* Fr2NaLiSe2 (P-4m2): r²SCAN reciprocal of the direction-averaged inverse hole effective mass 1.107 mₑ
* PdV2S2Se4 (C2/m): HSE06+D3(BJ) computed energy gap 0.00 eV
* IrPt4Ag3 (P3m1): r²SCAN magnetic moment 0.14 μ_B/atom
* Rb2PdS2 (Cmc21): vdW-DF-C09 (remark: doubtful) reciprocal of the direction-averaged inverse hole effective mass 1.664 mₑ
* Sn2ZrGe3Se12 (P1): TPSSh computed direct band gap 1.951 eV
* Ba3Au2Zn2P4 (P-3m1), ε_biax = -3% in the (0001) plane: HSE06 computed energy gap 0.00 eV
* Al2SSe2 (Immm): PET-OMat-S (machine-learned potential) K0 60 GPa
* GaOBr (Pmmn): r2SCAN+rVV10+SOC reciprocal of the direction-averaged inverse hole effective mass 1.256 mₑ
* C18H16S2 (P21/c), at a pressure of 4.5 GPa: PBEsol+D3 (remark: doubtful) reciprocal of the direction-averaged inverse hole effective mass 2.497 mₑ
* RuCo2Ir2ZnGa2 (P4mm): BEEF-vdW magnetic moment 0.55 μ_B/atom
* GeSiO4 (Pmmm): PBE0 computed direct band gap 5.741 eV
* MgZn5O6 (C222): HSE06+D3(BJ) computed direct band gap 2.799 eV
* Sc3Ga3WO12 (R3): HSE06 computed direct band gap 4.975 eV
* Ba2PbMnO6 (P-3m1), 120° spin spiral: HSE06 (remark: doubtful: differences from other cells or methods may come from unequal k-meshes, smearings or other settings) highest spin magnetic moment among all atomic sites 2.986 μB
* AlSe2 (P1): HSE06 V/N 26.3 Å³ per atom
* Nb6Fe7 μ phase: PBEsol electronic DOS in a window of about ±0.4 eV centered on the Fermi energy 1.191 states/eV per atom, spin polarization P close to the Fermi level -6.95 %, highest spin magnetic moment among all atomic sites 1.270 μB
* LaCu2BiO2Te2 (Cmm2): r²SCAN strong-absorption onset (α = 10 μm⁻¹) 1.759 eV, R at 589 nm 37.24 %, refractive index at 589 nm 3.895, absorption index k at 589 nm 0.929, refractive index at 193 nm 1.714, absorption index k at 193 nm 2.249
* Pb2SSe, sheet, +1.6% biaxial strain in its plane: HSEsol computed energy gap 1.92 eV
* Zr3NbTi2Ge4 (Amm2), ε_biax = +1.6% in the (100) plane: r2SCAN-L electronic DOS in a window of about ±0.2 eV centered on the Fermi energy 0.795 states/eV per atom
* Ti2ZrMoS8 (P2/m): rVV10 electronic DOS in a window of about ±0.4 eV centered on the Fermi energy 0.421 states/eV per atom, spin polarization P close to the Fermi level 6.36 %, highest spin magnetic moment among all atomic sites 0.564 μB
* CaZnSeTe (R3m): WC (remark: without LO-TO splitting) highest phonon wavenumber at q = 0 (without LO–TO splitting) 247 cm-1
* BaGe2Te3 (P-3m1): vdW-DF-cx computed energy gap 0.97 eV
* SO2 (P21), at a pressure of 1.5 GPa: HSE06+D3 computed energy gap 3.98 eV
* C4H10N4O2 (P21/c): r2SCAN+D3(BJ)-ATM CBM effective mass 2.63 mₑ